{"formula": "C10H10Cl2CdN6O2", "sg": "P-1", "xc": "rVV10", "volume [Å^3/atom]": 10.7}
{"formula": "C4S6", "sg": "P21/c", "case": "pressure: 1.5 GPa", "xc": "OFR2", "theoretical VBM–CBM gap [eV]": 1.37}